Simulation summary

crystal; symmetry; system; method; remark; result
NiSi; Pnma; manganese at the silicon position (MnSi); RPBE; not checked against measurements; "ΔEf relative to the most stable Mn site (Ni-rich limit set by E_f = 0 for a native defect) 0.00 eV; ΔEf relative to the most stable Mn site (Si-rich limit set by E_f = 0 for a native defect) 3.29 eV; ΔEf relative to the most stable Mn site (midpoint chemical potentials) 1.41 eV"
MoSi2; I4/mmm; manganese at the silicon position (MnSi); DFT-PBEsol; not checked against measurements; "ΔEf relative to the most stable Mn site (Mo-rich limit set by E_f = 0 for a native defect) 0.00 eV; ΔEf relative to the most stable Mn site (Si-rich limit set by E_f = 0 for a native defect) 6.02 eV; ΔEf relative to the most stable Mn site (midpoint chemical potentials) 1.70 eV"
AlRu; Pm-3m; manganese at the aluminum position (MnAl); DFT-PBEsol; not checked against measurements; "ΔEf relative to the most stable Mn site (Ru-rich limit set by E_f = 0 for a native defect) 0.00 eV; ΔEf relative to the most stable Mn site (Al-rich limit set by E_f = 0 for a native defect) 0.70 eV; ΔEf relative to the most stable Mn site (midpoint chemical potentials) 0.00 eV"
CoSi2; Fm-3m; manganese interstitial (Mn(i)); RPBE; not checked against measurements; "ΔEf relative to the most stable Mn site (Co-rich limit set by E_f = 0 for a native defect) 0.00 eV; ΔEf relative to the most stable Mn site (Si-rich limit set by E_f = 0 for a native defect) 0.00 eV; ΔEf relative to the most stable Mn site (midpoint chemical potentials) 0.00 eV"
Al3Sc; Pm-3m; manganese at the scandium position (MnSc); RPBE; not checked against measurements; "ΔEf relative to the most stable Mn site (Al-rich limit set by E_f = 0 for a native defect) 0.00 eV; ΔEf relative to the most stable Mn site (Sc-rich limit set by E_f = 0 for a native defect) 1.99 eV; ΔEf relative to the most stable Mn site (midpoint chemical potentials) 0.50 eV"
Si2Ti; Fddd; manganese at the titanium position (MnTi), cell axes in order of increasing length a, b, c; RPBE; "not checked against measurements; it's magnetic in only some functionals"; "ΔEf relative to the most stable Mn site (Ti-rich limit set by E_f = 0 for a native defect) 0.60 eV; ΔEf relative to the most stable Mn site (Si-rich limit set by E_f = 0 for a native defect) 0.00 eV; ΔEf relative to the most stable Mn site (midpoint chemical potentials) 0.00 eV"